crystal; symmetry; case; theory; density of states N(E) averaged over approximately EF ± 0.4 eV [states/eV per atom]
AgIn2Nb; P4/mmm; silver-site lithium, 1 in 8; r2SCAN; 0.315
SrPt2CuSi2; P-3m1; Ge substituting for Si, 1 in 8; HISS; 0.245
FeGaZr4; P4/mcc; -; HISS; 0.727
Pt2Si; I4/mmm; Sb substituting for Pt, 25% Sb; r2SCAN+SOC; 0.400